First-principles data

Compound, Space group, Method, K_0 [GPa]
monoclinic W2Co3Pt4, No. 12, PET-OMat-S (machine-learned potential), 243
tetragonal Sc2SnO2, No. 139, LDA, 85
orthorhombic Hf3AlC, No. 63, PET-OMat-S (machine-learned potential), 138
monoclinic MgAl2Se3S, No. 8, r²SCAN, 43